| Crystal | Functional | Remark | Thermochemical threshold at 0 K [eV] |
|---|---|---|---|
| the gas-phase ion-pair formation e⁻ + AlH(NEt2) → Al(NEt2)⁺ + H⁻ + e⁻ | r2SCAN-D4//ωB97X-D3(BJ) | not checked against measurements | 8.66 |
| gas-phase dissociative ionization e⁻ + Y(OMe) → Y⁺ + OCH3 + 2 e⁻ | ωB97M-V//ωB97X-D3(BJ) | not checked against measurements; a ground state's spin is unsure; spin-contaminated | 11.23 |
| dissociative electron ionisation of an isolated SnHBr molecule giving neutral SnH, Br⁺ and 2 outgoing electrons | ωB97M-V//ωB97X-D3(BJ) | not checked against measurements | 14.93 |
| reaction CoO(OH)(g) + e⁻ → CoO(g) + OH⁻(g) | PBE0-D3(BJ)//ωB97X-D3(BJ) | not checked against measurements | 2.34 |
| dissociative ionization of gaseous Cr(PF3)3 by electron impact to give Cr(PF3)2 + PF3⁺ + 2 e⁻ | B2GP-PLYP-D3(BJ)//ωB97X-D3(BJ) | not checked against measurements; a ground state's spin is unsure; spin-contaminated | 12.47 |
| gas-phase dissociative ionization e⁻ + CoCp(C2H4)2 → CoCp(C2H4)⁺ + C2H4 + 2 e⁻ | ωB97M-V//ωB97X-D3(BJ) | not checked against measurements; the double hybrid and the other functionals disagree | 7.14 |
| the gas-phase dissociative electron attachment e⁻ + SeCl(NH2) → Se(NH2) + Cl⁻ | PBE0-D3(BJ)//ωB97X-D3(BJ) | not checked against measurements | -0.92 |
| the gas-phase dissociative ionization e⁻ + ZrF4(OMe2) → ZrF3(OMe2) + F⁺ + 2 e⁻ | r2SCAN-D4//ωB97X-D3(BJ) | not checked against measurements | 24.28 |
| reaction BCl2(NSi2H6)(g) + e⁻ → BCl2(g) + NSi2H6⁻(g) | r2SCAN-D4//ωB97X-D3(BJ) | not checked against measurements | 2.56 |
| gas-phase dissociative electron attachment e⁻ + SnCl3(NHtBu) → SnCl3 + NHtBu⁻ | r2SCAN-D4//ωB97X-D3(BJ) | not checked against measurements | 1.95 |
| the gas-phase dissociative electron attachment e⁻ + CFBr2I → CFBrI⁻ + Br | CCSD(T)//ωB97X-D3(BJ) | not checked against measurements | 0.01 |
| dissociative ionization of gaseous GeF2(NH2) by electron impact to give GeF2 + NH2⁺ + 2 e⁻ | PBE0-D3(BJ)//ωB97X-D3(BJ) | not checked against measurements | 12.51 |